r2SCAN shifted to the HSE06 gap predicts that rhombohedral Ag₃Cl₈HgNa₃ (space group No. 166) has an ordinary refractive index at 589 nm of 1.84 and a refractive index for 589 nm light polarised parallel to the c-axis of 1.86.